Computed values

At the DFT (PBE) level, the (001) surface of rutile HfO2 (P42/mnm) (6.4 Å film) shows an electron affinity of 2.28 eV. When HfO2 (phase not stated) is measured, the electron affinity is 2.5 eV.